DFT results

r²SCAN run on CaHf2P3 (P-3m1) finished: interband ε2 at 3 eV = 13, interband ε2 at 5 eV = 10
r²SCAN+rVV10 run on TlSmGeBr6 (P312) finished: formation energy per atom = -1.3 eV per atom
r²SCAN+rVV10 run on Gd2H2IBr3 (P3m1) finished: avg. Bader charge (Gd) = 1.89 e, avg. Bader charge (H) = -0.61 e, avg. Bader charge (I) = -0.58 e, avg. Bader charge (Br) = -0.66 e
r²SCAN+rVV10 shifted to the HSE06 gap run on CsRb4CuSb2 (R-3m) finished: theoretical absorption onset relative to the band gap = 0.44 eV, energy at which direct absorption first reaches 10 per micrometre = 2.29 eV, direct absorption coefficient at 589 nm = 2.4 per μm, ideal solar cell efficiency for a 0.5 μm thick absorber with direct absorption only = 17.3 %
r²SCAN run on Y2O2(CN2) (P-3m1) finished: mh* (ab plane) = 3.0 m₀, hole effective mass along c = 3.5 m₀
r²SCAN run on Sr2Pt7Ga12 (P-6) finished: avg. Bader charge (Sr) = 1.41 e, avg. Bader charge (Pt) = -1.33 e, avg. Bader charge (Ga) = 0.54 e
r²SCAN+rVV10 run on LiAgCl4 (C2/c) finished: mean Li Bader volume = 3.6 Å3, mean Ag Bader volume = 15.6 Å3, mean Cl Bader volume = 28.2 Å3
r²SCAN run on Zr3Rh2Au3 (P-62m) finished: R(450 nm) = 50 %, R(550 nm) = 41 %, R(633 nm) = 55 %, R(650 nm) = 56 %